r²SCAN gives P replacing N (site 1 of 4) in ordered Sc₀.₅Al₀.₅N [C2/m, No. 12] (sublattice concentration 1/16) a substitution energy of 4.26 eV.

SevenNet-0 (machine-learned potential) gives Ge replacing Mg in α-Mg₃N₂ (sublattice concentration 1/24) a substitution energy of 1.18 eV.